beta-Sr2SiO4 (No. 14), temperature: 300 by Boltzmann equation in the hybrid HSE06 -> average lattice thermal conductivity at 300 K from the Boltzmann transport equation (HSE06) 1.66 W m⁻¹ K⁻¹, lowest directional lattice thermal conductivity at 300 K from the Boltzmann transport equation with HSE06 1.39 W m⁻¹ K⁻¹, HSE06 Boltzmann-transport lattice thermal conductivity anisotropy (highest/lowest direction) at 300 K 1.47, phonon ⟨Γ/ω⟩ at 300 K (HSE06, BTE) 3.60 %, off-diagonal share of the lattice thermal conductivity at 300 K in an HSE06 BTE calculation 26.29 %
CaHg2Bi (No. 139) by r2SCAN -> shear modulus 11 GPa, Young's modulus E 30 GPa
MgNi4O8 (No. 166) by r2SCAN+U -> calculated Eg^dir 0.78 eV
K2Ta3Cl9 (11-2) (No. 12) by r2SCAN -> surface energy 0.1 J m⁻²